Computed values

Within DFT (r2SCAN), cubic Ta₂MoIr (space group Fm3̄m) is found to have an ε_2^inter(3 eV) of 30 and an ε_2^inter(5 eV) of 14.
tetragonal Ca₅Mg₄Ag (space group P4/mmm) was studied in DFT (r2SCAN), where its ε_2^inter(3 eV) equals 5.3 and its ε_2^inter(5 eV) equals 2.2.